| formula | symmetry | method | result |
|---|---|---|---|
| Sr3FeTiO7 | I4mm | r²SCAN+U | ε′(633 nm) 5.0; imaginary relative permittivity (2nk) at 633 nm 1.5 |
| HfPt7Ge2 | I4/mmm | DFT-r2SCAN | ε′(633 nm) 16; imaginary relative permittivity (2nk) at 633 nm 30 |
| Cu$_2$LaCaSi$_2$ | #164 | DFT-r2SCAN | atomic volume 20.7 Å³ per atom |
| InTl$_2$RbCl$_6$ | #148 | r²SCAN+rVV10 | Rb 4p electron count per atom (filled states) 6.0; occupied Rb 4p band center relative to the valence band maximum -8.89 eV; Tl 6s electron count per atom (filled states) 1.9; occupied Tl 6s band center relative to the valence band maximum -2.80 eV; Tl 6p electron count per atom (filled states) 0.7; In 5s electron count per atom (filled states) 0.8 |
| Ni$_3$Mn$_2$NbP$_6$O$_{24}$ | #1 | r²SCAN+U | Ni 3d electron count per atom (filled states) 8.1; occupied Ni 3d band center relative to the valence band maximum -2.46 eV; Mn 3d electron count per atom (filled states) 4.9; occupied Mn 3d band center relative to the valence band maximum -3.90 eV; Nb 4d electron count per atom (filled states) 2.5; occupied Nb 4d band center relative to the valence band maximum -5.40 eV |
| CoRhPt | I4mm | DFT-r2SCAN | R(450 nm) 69 %; R(550 nm) 72 %; R(633 nm) 76 %; R(650 nm) 76 % |
| AlLa$_4$Te$_3$ | #13 | r²SCAN+rVV10 | PDOS(E$_F$) of lanthanum 5d orbitals per eV per atom of La 0.52; PDOS(E$_F$) of lanthanum 4f orbitals per eV per atom of La 0.085; PDOS(E$_F$) of aluminum 3p orbitals per eV per atom of Al 0.39; PDOS(E$_F$) of tellurium 5s orbitals per eV per atom of Te 0.003; PDOS(E$_F$) of tellurium 5p orbitals per eV per atom of Te 0.060 |
| Zn$_2$Pd$_5$La$_5$ | #12 | DFT-r2SCAN | L* (CIELAB colour) 75; a* value 5; CIE 1976 b* coordinate 7; C*$_{ab}$ 9 |
| C$_{16}$H$_{12}$CuN$_4$O$_4$ | #15 | r²SCAN+rVV10 | electron m* (∥ c) 5.2 mₑ |
| Sn$_2$InAgSe$_6$ | #15 | r²SCAN+rVV10 | electric field gradient V$_{zz}$ at Ag -10.0 ×10²¹ V/m²; Ag-site field-gradient asymmetry parameter 0.71; electric field gradient V$_{zz}$ at In 10.6 ×10²¹ V/m²; In-site field-gradient asymmetry parameter 0.38; unsigned quadrupole coupling constant (QCC) of In 198 MHz; highest In NQR frequency 32.7 MHz |
| Ru$_2$Ni$_2$La$_3$P$_4$ | #164 | DFT-r2SCAN | imaginary part of the interband dielectric function at 3 eV 10; imaginary part of the interband dielectric function at 5 eV 6.8 |
| Pt$_4$RhNb | #65 | DFT-r2SCAN | Nb–Pt nearest-neighbor distance 2.71 Å; Rh–Pt nearest-neighbor distance 2.73 Å |
| PtMoNb$_6$ | #139 | DFT-r2SCAN | L* (CIELAB colour) 84; a* value 1; CIE 1976 b* coordinate 4; C*$_{ab}$ 4 |
| ordered Nb$_2$Sn$_{0.5}$Ge$_{0.5}$C | #187 | DFT-r2SCAN | bulk resistivity times mean free path along the axis where the product is largest 23.5 ×10⁻¹⁶ Ω m² |
| ordered Sr$_{1.5}$Ca$_{0.5}$PaN$_3$ | #12 | r²SCAN shifted to the HSE06 gap | long-wavelength index of refraction 2.47; electronic dielectric constant 6.11; n(589 nm) 2.67; long-wavelength birefringence 0.128; refractive-index anisotropy at 589 nm 0.171; direct absorption onset at α = 1 μm⁻¹ 2.28 eV |
| MnTl$_5$Br$_8$ | #5 | r²SCAN+U+rVV10 | magnetic moment 0.00 μB/atom |
| ScK$_3$Cl$_6$ | #14 | r²SCAN+rVV10 | ⟨q$_{Bader}$⟩(K) 0.87 e; ⟨q$_{Bader}$⟩(Sc) 2.02 e; ⟨q$_{Bader}$⟩(Cl) -0.77 e |
| Cs$_3$AsO$_4$ | #62 | r²SCAN shifted to the HSE06 gap | index of refraction for a-polarized light (589 nm) 1.70; refractive index for 589 nm light polarised parallel to the b-axis 1.69; c-axis refractive index at 589 nm 1.70 |
| Ga$_5$Cu$_6$Ca$_3$ | #71 | DFT-r2SCAN | formation energy per atom -0.33 eV atom⁻¹ |
| InY$_2$N | #194 | DFT-r2SCAN | plasma frequency ω$_p$ 4.02 eV; root-mean-square Fermi velocity 4.92 ×10⁵ m/s; product of resistivity and mean free path 15.7 ×10⁻¹⁶ Ω m²; minimum plasma frequency 2.05 eV; largest intraband plasma frequency 4.70 eV; ρλ product along the best axis 11.7 ×10⁻¹⁶ Ω m² |
| BaAg9In4 | I4/mcm | DFT-r2SCAN | DOS at the Fermi level 0.45 per eV per atom |
| Zr$_2$ScC$_2$ | #71 | DFT-r2SCAN | ⟨q$_{Bader}$⟩(Sc) 1.61 e; ⟨q$_{Bader}$⟩(Zr) 1.38 e; ⟨q$_{Bader}$⟩(C) -2.18 e |
| Fe$_2$(C$_2$O$_4$)(HPO$_4$)$_2$·4H$_2$O | #14 | r²SCAN+U+rVV10 shifted to the HSE06 gap | refractive index for 589 nm light polarised parallel to the b-axis 1.67; index of refraction at 589 nm for light polarized 22° from the c-axis 1.68; refractive index for 589 nm light polarised at an angle of 43° to the a-axis 1.75 |
| BeO | #176 | DFT-r2SCAN | C11 302 GPa; C12 112 GPa; C13 106 GPa; C33 384 GPa; C44 109 GPa |